Calculated properties

1. In4TeSe2S (Fmm2), under biaxial strain of -3% in the (001) plane: PET-OMAD-S (machine-learned potential) cell volume per atom 26 Å³/atom
2. Ge5HfN8 (Pm): PET-MAD-S 1.6 (machine-learned potential) wavenumber of the lowest-lying optical phonon at the Brillouin zone centre (negative if imaginary) 58.59 cm⁻¹